Calculated properties

We ran HSE06 on a neutral Ti-on-Si antisite defect (7-fold site) in TiCoNi2Si2 (P2_1/m) (24-atom cell, chemical potentials of the pure elements) (remark: doubtful: it includes the strain energy of another functional's geometry) and found that its formation enthalpy is 1.13 eV.
We ran r2SCAN on As at the Bi position (site 1 of 2) in BiO2 (bismuth dioxide) (Pnna) (sublattice concentration 1/16) and found that its cell parameter a is 5.737 Å, its unit cell dimension b is 12.07 Å, its c-axis lattice parameter is 5.092 Å, its average distance from the dopant site to its 6 nearest neighbors is 2.336 Å and its relative change in mean atomic volume is -1.298 %.